Computed values

clean InP(110) surface, surface P atom (bonded to In, and to 3 O of the adsorbate; 0.5 Å above the adsorbate-free surface's top heavy atom) beside reacted RuO4 (split into O3Ru (on In and P) and O (on In and P)), 0.68 nm⁻² coverage by r2SCAN ΔSCF on r2SCAN+rVV10 geometries (remark: its lab check passed, but had no case like this; other products may be lower) -> core-level P 2p3/2 binding energy (from the vacuum level of the adsorbate-free surface, calibrated to one measured line) 137.32 eV, core-level P 2p3/2 binding-energy shift (relative to the substrate's own line) 4.00 eV, initial-state part of the P 2p3/2 shift (relative to the substrate's own line) 2.70 eV, final-state (screening) part of the P 2p3/2 shift (relative to the substrate's own line) 1.30 eV
nitrided GeO2/Ge(001), added P atom (bonded to 3 O at 1.60 to 1.64 Å; 5.1 Å into the amorphous GeO2 from the interface) at a Ge dangling bond (backed by three O) with P in place of the Ge (charge 0; 5.1 Å into the amorphous GeO2 from the interface) in a stack by PBEsol ΔSCF on HSE06 geometries (remark: atoms' shifts narrowly missed their lab check; one small model of the interface) -> core-level P 2p3/2 binding energy (from the valence band maximum of Ge, calibrated to one measured line) 132.10 eV